Simulation summary

We ran PBEsol on GaAl₂PAs₂ [Imm2, no. 44] and found that its energy of mixing from Ga3PAs2 and Al3PAs2 in the Imm2 structure is 6.976 meV/atom.
We ran r2SCAN on GaAl₅P₂As₄ [Cm, no. 8] (remark: doubtful: it includes the strain energy of another functional's geometry) and found that its energy of mixing from Ga3PAs2 and Al3PAs2 in the Imm2 structure is 3.602 meV/atom.